First-principles data

When an O atom (bonded to 1 In, 1 Ga and 2 Zn; 2.87 Å from the defect) at an O vacancy holding two H (charge +2; as one H on metal and a hydroxyl; the missing O was bonded to 3 Ga; nearest metals Ga at 1.6 Å, Ga at 2.1 Å, Ga at 2.7 Å, Ga at 2.9 Å and In at 3.4 Å) in non-crystalline InGaZnO4 formed by cooling at 3 kelvin per picosecond is calculated with HSE06 on r2SCAN geometries (remark: such values missed their lab check; a learned potential made the glass; includes a lasting rearrangement of the glass), the NQCC C_Q for ¹⁷O is -3.04 MHz.